Simulation summary

According to GGA-PBE, Ba2CoNiSe4 [#99] (on the lattice of Ba2CoNiS4) has a density of electronic states g(E) within roughly 0.2 eV on either side of the Fermi level of 0.555 states/eV per atom.

At the r²SCAN level, IrAl2 [#139] shows a density of electronic states g(E) within roughly 0.2 eV on either side of the Fermi level of 0.312 states/eV per atom and a ⟨v_F⟩ of 5.701 10⁵ m/s.